## SnNiPd$_2$ (P4/mmm, no. 123)
MACE-MPA-0 (machine-learned potential) results
G$_{VRH}$: 60.22 GPa
Young's modulus E in the Hill approximation: 158.5 GPa
single-crystal elastic constant C11: 202.0 GPa
single-crystal elastic constant C12: 117.7 GPa
single-crystal elastic constant C13: 113.1 GPa
single-crystal elastic constant C33: 203.1 GPa

## NaCl-type tin antimonide
r2SCAN results
remark: doubtful
G$_{VRH}$: 37.30 GPa
Young's modulus E in the Hill approximation: 92.28 GPa
single-crystal elastic constant C11: 150.1 GPa
single-crystal elastic constant C12: 12.62 GPa
single-crystal elastic constant C44: 24.16 GPa
Poisson's ratio (Voigt–Reuss–Hill average): 0.237

## V$_2$TiCN$_2$ (P$\bar{3}$m1, no. 164)
PET-OMAD-S (machine-learned potential) results
G$_{VRH}$: 155.6 GPa
Young's modulus E in the Hill approximation: 391.5 GPa
single-crystal elastic constant C11: 478.1 GPa
single-crystal elastic constant C12: 153.0 GPa
single-crystal elastic constant C13: 184.7 GPa
single-crystal elastic constant C33: 428.8 GPa

## zirconium(IV) sulfide (Fd$\bar{3}$m, no. 227)
PET-OMAD-S (machine-learned potential) results
G$_{VRH}$: 27.79 GPa
Young's modulus E in the Hill approximation: 68.58 GPa
single-crystal elastic constant C11: 69.49 GPa
single-crystal elastic constant C12: 29.71 GPa
single-crystal elastic constant C44: 34.77 GPa
Poisson's ratio (Voigt–Reuss–Hill average): 0.234

## V3P (Pm-3n)
HISS results
G$_{VRH}$: 147.5 GPa
Young's modulus E in the Hill approximation: 370.7 GPa
single-crystal elastic constant C11: 529.0 GPa
single-crystal elastic constant C12: 115.9 GPa
single-crystal elastic constant C44: 117.5 GPa
Poisson's ratio (Voigt–Reuss–Hill average): 0.256

## Hg$_2$Cd$_2$S$_3$Se (Amm2, no. 38)
PET-MAD-S 1.6 (machine-learned potential) results
G$_{VRH}$: 13.40 GPa
Young's modulus E in the Hill approximation: 37.11 GPa
Poisson's ratio (Voigt–Reuss–Hill average): 0.385
longitudinal sound speed in the polycrystalline material: 3.386 km s⁻¹
polycrystalline transverse sound velocity: 1.465 km s⁻¹
Debye temperature (elastic): 165.0 K

## NbHf$_3$C$_2$N$_2$ (P$\bar{6}$m2, no. 187)
SevenNet-l3i5 (machine-learned potential) results
G$_{VRH}$: 122.7 GPa
Young's modulus E in the Hill approximation: 314.0 GPa
single-crystal elastic constant C11: 403.4 GPa
single-crystal elastic constant C12: 155.5 GPa
single-crystal elastic constant C13: 139.2 GPa
single-crystal elastic constant C33: 466.4 GPa

## Ga$_6$Co$_3$Ru$_2$Fe (C2/m, no. 12)
PBEsol results
G$_{VRH}$: 102.1 GPa
Young's modulus E in the Hill approximation: 263.7 GPa
Γ-point frequency of the computational cell's topmost phonon branch: 299.1 cm⁻¹
energy of mixing ΔE$_{mix}$ (reference states: FeCoGa$_2$ and RuCoGa$_2$, both in space group P4/mmm): 6.808 meV/atom
Poisson's ratio (Voigt–Reuss–Hill average): 0.291
longitudinal sound speed in the polycrystalline material: 5.977 km s⁻¹

## TiVSiGe$_3$ (C2, no. 5)
PET-OMAD-S (machine-learned potential) results
G$_{VRH}$: 98.92 GPa
Young's modulus E in the Hill approximation: 238.4 GPa
Poisson's ratio (Voigt–Reuss–Hill average): 0.205
longitudinal sound speed in the polycrystalline material: 6.348 km s⁻¹
polycrystalline transverse sound velocity: 3.866 km s⁻¹
Debye temperature (elastic): 522.4 K

## Pb$_7$Y$_4$Ge (Cm, no. 8)
MACE-MPA-0 (machine-learned potential) results
G$_{VRH}$: 24.95 GPa
Young's modulus E in the Hill approximation: 64.47 GPa
Γ-point frequency of the computational cell's topmost phonon branch: 138.9 cm⁻¹
energy of mixing ΔE$_{mix}$ (reference states: YGe$_2$ and YPb$_2$, both in space group Cmcm): 45.75 meV/atom
Poisson's ratio (Voigt–Reuss–Hill average): 0.292
longitudinal sound speed in the polycrystalline material: 3.037 km s⁻¹

## Ga$_4$Zn$_2$YCa (Amm2, no. 38)
PET-OMat-S (machine-learned potential) results
G$_{VRH}$: 28.35 GPa
Young's modulus E in the Hill approximation: 73.50 GPa
Poisson's ratio (Voigt–Reuss–Hill average): 0.296
longitudinal sound speed in the polycrystalline material: 4.128 km s⁻¹
polycrystalline transverse sound velocity: 2.221 km s⁻¹
Debye temperature (elastic): 274.5 K

## TaNb3Pd4 (I4/mmm)
SevenNet-0 (machine-learned potential) results
G$_{VRH}$: 33.67 GPa
Young's modulus E in the Hill approximation: 95.58 GPa
Γ-point frequency of the computational cell's topmost phonon branch: 186.5 cm⁻¹
energy of mixing ΔE$_{mix}$ (reference states: NbPd and TaPd, both in space group P4/mmm): -5.566 meV/atom
Poisson's ratio (Voigt–Reuss–Hill average): 0.420